Calculated properties

## LaSI [P4/nmm], (001) surface
r2SCAN+D4 results
surface energy σ: 0.30 J m-2

## (001)-oriented Zr₃TlH₅ surface [P4/nmm, no. 129]
r2SCAN+rVV10 results
surface energy σ: 0.57 J m-2

## Y2RhPt [Fm-3m], (111) surface
DFT-r2SCAN results
surface energy σ: 1.37 J m-2

## ThPt2Ge2 [P4/nmm], (102) surface
r2SCAN+rVV10 results
surface energy σ: 1.54 J m-2

## (0001)-oriented BaAlSi surface [P6₃/mmc, no. 194]
DFT-PBE results
surface energy σ: 0.76 J m-2

## (010)-oriented Ba₃TiTe₅ surface [Imm2, no. 44]
r2SCAN+rVV10 results
surface energy σ: 0.47 J m-2

## (100)-oriented ScRh₃C surface [Pm-3m, no. 221]
DFT-r2SCAN results
surface energy σ: 1.89 J m-2

## (100)-oriented beta-PbO surface [Pbcm, no. 57]
optB86b-vdW results
surface energy σ: 0.18 J m-2